DFT results

## LuₓBi₁₋ₓVO₄ (x = 0.9) (#88), randomly substituted solid solution
r2SCAN meta-GGA results
formation energy from the elements: -3.1 eV/atom

## Ba₅O₁₅ScTi₄ (#8)
r2SCAN meta-GGA results
formation energy from the elements: -3.3 eV/atom

## D1a MoNi₄
r2SCAN meta-GGA results
formation energy from the elements: 0.0 eV/atom

## La3Ir0.5Sb0.5O7 (Cmcm), random alloy
r2SCAN meta-GGA results
formation energy from the elements: -3.0 eV/atom

## IrNiSe₄ (#12)
r2SCAN+rVV10 results
formation energy from the elements: -0.3 eV/atom

## Cd2GeSiAs4 (I-4)
r2SCAN+rVV10 results
formation energy from the elements: -0.2 eV/atom

## Gd₂Ti₁.₅Ru₀.₅O₇ (#227), randomly substituted solid solution
r2SCAN meta-GGA results
formation energy from the elements: -3.3 eV/atom

## Pb0.75Mn0.25Se (Fm-3m), random alloy
r2SCAN+rVV10 results
formation energy from the elements: -0.7 eV/atom

## Cl₃Re (#166)
r2SCAN+rVV10 results
formation energy from the elements: -0.9 eV/atom
experiment: formation enthalpy = -263.6 kJ/mol (hexagonal, 298 K)

## MoS1.486Se0.514 (R3m), random alloy
r2SCAN+rVV10 results
formation energy from the elements: -0.9 eV/atom

## Al₃.₅In₀.₅C₃ (#166), randomly substituted solid solution
r2SCAN meta-GGA results
formation energy from the elements: 0.0 eV/atom

## IrSc₆Te₂ (#189)
r2SCAN meta-GGA results
formation energy from the elements: -0.9 eV/atom

## (BiₓCr₁₋ₓ)₂Te₃ (x = 0.9585) (#166), randomly substituted solid solution
r2SCAN+rVV10 results
formation energy from the elements: -0.3 eV/atom

## CdSn0.1Ge0.9As2 (I-42d), random alloy
r2SCAN+rVV10 results
formation energy from the elements: -0.1 eV/atom

## MgₓMn₁₋ₓSe (x = 0.75) (#186), randomly substituted solid solution
r2SCAN+rVV10 results
formation energy from the elements: -1.3 eV/atom

## CLa₂ (#166)
r2SCAN+rVV10 results
formation energy from the elements: -0.2 eV/atom

## V0.125Ti0.875O2 (P42/mnm), random alloy
r2SCAN+U results
remark: The cell didn't keep the structure that is given, since the atoms of one kind of site moved 0.10 Å together, so its values are those of a distorted form
formation energy from the elements: -3.2 eV/atom

## AgGa(Te₁₋ₓSₓ)₂ (x = 0.1) (#122), randomly substituted solid solution
r2SCAN+rVV10 results
formation energy from the elements: -0.3 eV/atom

## B₄ErNi (#55)
r2SCAN meta-GGA results
formation energy from the elements: -0.6 eV/atom

## Pd2PtI6 (C2/m)
r2SCAN+rVV10 results
formation energy from the elements: -0.2 eV/atom

## B₁₂I₁₂Na₂ (#2)
r2SCAN+rVV10 results
formation energy from the elements: -0.4 eV/atom

## AgF₁₂Ta₂ (#2)
r2SCAN+rVV10 results
formation energy from the elements: -3.1 eV/atom

## Mn₂Se₄Zn (#227)
r2SCAN meta-GGA results
formation energy from the elements: -0.8 eV/atom

## InₓLa₁₋ₓTe (x = 0.233) (#225), randomly substituted solid solution
r2SCAN+rVV10 results
formation energy from the elements: -1.5 eV/atom